Simulation summary

When the (1 0 0) surface plane of dimanganese antimonide [P4/nmm] (film 3.9 angstroms in thickness) is calculated with PBEsol (remark: not the ground state), the nearest-neighbor distance averaged over all atoms is 2.623 Å, the distance between the top and bottom atomic planes of the slab is 2.900 Å and the shortest interatomic contact is 2.601 Å.

We ran LDA on the (112̄0) surface plane of GaInSb₂ [P3m1] (film 8.8 angstroms in thickness) and found that its nearest-neighbor distance averaged over all atoms is 2.648 Å, its distance between the top and bottom atomic planes of the slab is 7.429 Å and its shortest interatomic contact is 2.584 Å.

We ran PBEsol on the (112̄0) surface plane of AgIn [P6̄m2] (film 7.9 angstroms in thickness) and found that its nearest-neighbor distance averaged over all atoms is 2.804 Å, its distance between the top and bottom atomic planes of the slab is 6.538 Å and its shortest interatomic contact is 2.777 Å.

We ran PBEsol on the (112̄0) surface plane of AuCuSn₂ [P3̄m1] (film 6.3 angstroms in thickness) and found that its nearest-neighbor distance averaged over all atoms is 2.650 Å, its distance between the top and bottom atomic planes of the slab is 4.197 Å and its shortest interatomic contact is 2.614 Å.

We ran PBEsol on the (0 1 0) surface plane of monoclinic strontium zinc tungstate (film 5.6 angstroms in thickness) and found that its nearest-neighbor distance averaged over all atoms is 1.935 Å, its distance between the top and bottom atomic planes of the slab is 4.834 Å and its shortest interatomic contact is 1.785 Å.

When the (101̄0) surface plane of NiAs-type nickel(II) telluride [P6₃/mmc] (film 6.9 angstroms in thickness) is calculated with PBEsol, the nearest-neighbor distance averaged over all atoms is 2.541 Å, the distance between the top and bottom atomic planes of the slab is 5.506 Å and the shortest interatomic contact is 2.497 Å.

When the (010) surface of MnNiP [Pnma] (5.2 Å film) is calculated with LDA, the nearest-neighbor distance averaged over all atoms is 2.215 Å, the distance between the top and bottom atomic planes of the slab is 3.687 Å and the shortest interatomic contact is 2.180 Å.

When the (11-20) surface of AlGa2As3 [P3m1] (4.0 Å film) is calculated with r2SCAN, the nearest-neighbor distance averaged over all atoms is 2.388 Å, the distance between the top and bottom atomic planes of the slab is 2.478 Å and the shortest interatomic contact is 2.386 Å.

When the (110) surface of fluorite CdF2 [Fm-3m] (3.9 Å film) is calculated with PBE, the nearest-neighbor distance averaged over all atoms is 2.255 Å, the distance between the top and bottom atomic planes of the slab is 2.082 Å and the shortest interatomic contact is 2.255 Å.

When an ultrathin sheet of 3R-molybdenum diselenide [R3m] (thickness of 4 layers) is calculated with PBE+D3(BJ), the nearest-neighbor distance averaged over all atoms is 2.527 Å, the z_max − z_min of the atomic positions is 22.38 Å and the average spacing between adjacent layers is 6.343 Å.

When the (100) surface of Ti3MoN2 [Imm2] (8.3 Å film) is calculated with PBE, the nearest-neighbor distance averaged over all atoms is 2.023 Å, the distance between the top and bottom atomic planes of the slab is 6.617 Å and the shortest interatomic contact is 1.986 Å.

When the (10-10) surface of K2GeF6 [P-3m1] (19.5 Å film) is calculated with PBEsol, the nearest-neighbor distance averaged over all atoms is 2.030 Å, the distance between the top and bottom atomic planes of the slab is 17.67 Å and the shortest interatomic contact is 1.799 Å.

We ran PBE on the (112̄0) surface plane of SrMg₂N₂ [P3̄m1] (film 3.6 angstroms in thickness) and found that its nearest-neighbor distance averaged over all atoms is 2.111 Å, its distance between the top and bottom atomic planes of the slab is 1.716 Å and its shortest interatomic contact is 2.012 Å.

We ran PBEsol on the (0 1 0) surface plane of SnSi₃CGe₃ [Cm] (film 3.8 angstroms in thickness) and found that its nearest-neighbor distance averaged over all atoms is 2.186 Å, its distance between the top and bottom atomic planes of the slab is 2.842 Å and its shortest interatomic contact is 1.841 Å.

We ran PBEsol on the (110) surface of WMoSi4 [Cmme] (7.8 Å film) and found that its nearest-neighbor distance averaged over all atoms is 2.462 Å, its distance between the top and bottom atomic planes of the slab is 7.289 Å and its shortest interatomic contact is 2.358 Å.

When the (100) surface of CeNi2GaAs [I4mm] (6.1 Å film) is calculated with PBEsol, the nearest-neighbor distance averaged over all atoms is 2.427 Å, the distance between the top and bottom atomic planes of the slab is 4.429 Å and the shortest interatomic contact is 2.223 Å.